Si4CGe3 (Pm), +3.6% [001] uniaxial strain by GFN1-xTB (tight binding) => volume 20.5 Å³ per atom
AuK2PCl6 (Fm-3m) by PW91 => density of states within about 0.2 eV of the Fermi level 0.097 states/eV per atom
AlGa3InP5 (R3m), +2.25% biaxial strain parallel to (0001) by GFN1-xTB (tight binding) => volume 23.5 Å³ per atom
CaGaSiH (P3m1), on the lattice of CaGaGeH by DFT (LDA) (remark: without LO-TO splitting) => highest zone-center phonon frequency 1175 cm⁻¹
Ba2SrTi3O9 (Cmmm), -3.6% uniaxial strain along [010] by DFT (PBE) => uniaxial stress, positive in tension -10.48 GPa
WSSe, sheet by DFT (r2SCAN) (remark: without LO-TO splitting) => highest zone-center phonon frequency 419 cm⁻¹
ZnTe (P6422) by DFT (PBEsol) => theoretical smallest direct gap 0.194 eV [experiment: ZnTe (zinc blende, F-43m): band gap = 2.25 eV]
rocksalt cesium fluoride (Fm-3m), +2% biaxial strain parallel to (001) by HSE06@PBE => theoretical smallest direct gap 7.606 eV